DFT results

When AuRhS₂ (space group R-3m) is calculated with r²SCAN, the valence-band hole effective mass within the ab plane is 1.6 m_0 and the hole eff. mass (c direction) is 0.46 m_0.
We ran HSE on AgCuTiTe3 (space group C2/m) and found that its theoretical band gap Eg is 0.53 eV.
We ran r2SCAN with spin–orbit coupling on silver nitrite (space group C2) and found that its hole-band spin splitting is 4 meV, its valence-band spin-splitting constant is 0.11 eV Å and its spin-orbit-induced spin splitting in the conduction band is 26 meV.
We ran r²SCAN on Ti₃Fe₂Cu (space group P4/mmm) and found that its density of states at the Fermi energy is 0.77 per eV per atom.
We ran r²SCAN on UPdPt₆ (space group P4/mmm) and found that its size of the spin moment per uranium atom with spin-orbit interaction included is 0.39 μ_B.
When UMo₂O₈ (space group Pban) is calculated with r2SCAN+U, the electron effective mass me* along the a direction is 1.6 m_0 and the electron effective mass along c is 17 m_0.
When Ba2AuScO4 (space group P4/mmm) is calculated with r²SCAN, the electron band mass is 1.10 m_0.
When C15H9Br3N2O2 (space group P1) is calculated with r2SCAN+rVV10, the average QTAIM charge of C is 0.26 e, the average QTAIM charge of H is 0.14 e, the average QTAIM charge of O is -1.23 e, the average QTAIM charge of N is -1.33 e and the average QTAIM charge of Br is -0.02 e.
When Pd₈GeSb₂ (space group Immm) is calculated with r²SCAN, the magnitude of the Sb quadrupole coupling constant is 64.5 MHz and the highest Sb NQR frequency is 17.6 MHz.
When Ca2ZrPt4Ga3 (space group P-4m2) is calculated with r²SCAN, the product of resistivity and electron mean free path along the least favourable axis is 59.5 ×10⁻¹⁶ Ω m².
When Ba₂Ta₆O₁₅(SeO₃)₂ (space group C2/m) is calculated with r²SCAN, the B/G ratio is 2.54, the vl is 5.59 km s⁻¹, the transverse sound velocity is 2.84 km s⁻¹, the Debye sound velocity vD is 3.18 km s⁻¹, the T_Debye is 388 K and the minimal lattice thermal conductivity (k_min) is 1.1 W/mK.
We ran r²SCAN on Cr5Si3 (space group I4/mcm) and found that its PDOS(EF) of chromium 3d orbitals per eV per atom of Cr is 0.75 and its PDOS(EF) of silicon 3p orbitals per eV per atom of Si is 0.12.